First-principles data

According to GGA-PBEsol, the Ta-W-Fe compound Ta2WFe (P4/mmm) (↑↓↑↓ spin stacking of (100) planes) has a magnetic moment of 0.00 μB/atom.
At the HSE06 level, LaSm3N4 (lanthanum samarium nitride) (Pm-3m) shows a magnetic moment of 1.88 μB/atom.
According to LDA, MnTe2 (manganese telluride) (P63mc) has a magnetic moment of 0.97 μB/atom.
According to HSEsol, Fe4Ir2GaGe (iron iridium gallium germanide) (P-4m2) has a magnetic moment of 1.58 μB/atom.
According to PBEsol+SOC, IrIn2BiO8 (iridium indium bismuth oxide) (Cmmm) has a magnetic moment of 0.09 μB/atom.
According to GGA-PBEsol, CsVCl3 (cesium vanadium chloride) (P63/mmc) has a magnetic moment of 0.48 μB/atom.
At the r²SCAN level, BaFeSbO6 (P312) shows a magnetic moment of 0.33 μB/atom.
At the AM05 level, La3FeAl2O9 (Cmmm) (+1.6% uniaxial strain along [010]) shows a magnetic moment of 0.28 μB/atom.
At the r²SCAN level, the Hf-Fe-Zn compound Hf5FeZn4 (P4/mmm) shows a magnetic moment of 0.05 μB/atom.
At the TM level, the Np-Al-Ga compound NpAlGa (P6/mmm) ((0001) plane strained biaxially by +1.2%) (remark: doubtful) shows a magnetic moment of 0.68 μB/atom.
According to PBEsol+SOC, Ru3Si (ruthenium silicide) (Fm-3m) has a magnetic moment of 0.38 μB/atom.
According to PBEsol+D3, PrAlH6 (R-3m) has a magnetic moment of 0.25 μB/atom.
According to HSE06, CsVAs2O7 (C2) (+4.5% biaxial strain in the (010) plane, other dimensions held) has a magnetic moment of 0.18 μB/atom.
According to GGA-PBEsol, U3O8 (uranium oxide) (P-31m) (+3.6% shear deformation between [1-100] and [11-20]) has a magnetic moment of 0.18 μB/atom.
According to EV93, Pt6Ni5Si (platinum nickel silicide) (Cmmm) has a magnetic moment of 0.39 μB/atom.
At the GGA-PBEsol level, the Rh-Ni-Cu compound Rh4NiCu5 (P3m1) ((0001) plane strained biaxially by -0.5%) (remark: doubtful) shows a magnetic moment of 0.10 μB/atom.
According to GGA-PBEsol, the Fe-Co-Al compound Fe4CoAl2 (R-3m) has a magnetic moment of 1.08 μB/atom.
At the HSE06 level, the Fe-Cu compound Fe3Cu4 (R3) shows a magnetic moment of 1.30 μB/atom.
At the GGA-PBEsol level, MnFe5CoGe (manganese iron cobalt germanide) (P2/m) ((100) plane strained biaxially by +1%) shows a magnetic moment of 1.74 μB/atom.
According to WC, the Ta-Co-Ga compound TaCo2Ga (P4/mmm) has a magnetic moment of 0.35 μB/atom.
At the HSE06 level, the Pu-Al compound PuAl3 (Pm-3m) ((001) plane strained biaxially by +1.5%) shows a magnetic moment of 0.00 μB/atom.
At the LDA level, the Ru-Co compound Ru5Co7 (P3m1) shows a magnetic moment of 0.73 μB/atom.
According to r²SCAN, the Co-Ni compound Co8Ni (I4/mmm) has a magnetic moment of 1.72 μB/atom.
According to vdW-DF-C09, the Mn-Ir-Al compound MnIr3Al2 (P-3m1) (external pressure of 20 GPa) has a magnetic moment of 0.67 μB/atom.